Calculated properties

According to r2SCAN meta-GGA, the As4Cu6Mg2Na4S13 (101) surface [I-42m] (remark: may be polar) has a specific surface energy of 0.39 J/m^2.